Simulation summary

Calculations on the aqueous half-reaction [MoO2F4]²⁻ + e⁻ ⇌ [MoO2F4]³⁻ with r2SCAN-D4/SMD//B3LYP-D4 with 12 explicit outer waters (remark: the method's mean absolute error on like measurements is 0.30 V) yield a standard reduction potential vs SHE of -0.71 V. Calculations on an unsupported nanowire of diameter 0.81 nm with its axis along [110], made of CoSi (cobalt monosilicide) in P2_13, no. 198 (30 atoms per unit cell, composition Co15Si15, T = 300 K, transport along the wire axis) with PBEsol on rescaled r2SCAN geometries (remark: not checked against measurements; very sensitive to the Fermi level) yield a ballistic conductance of 1.13 G₀, a ballistic conductance per cross-sectional area of 0.171 ×10¹⁵ S/m², a ratio to the bulk's ballistic conductance per area of 2.25, a ratio to the bulk's conductivity (at the same constant relaxation time) of 1.24 and a share of the ballistic conductance in the majority spin channel of 54 %.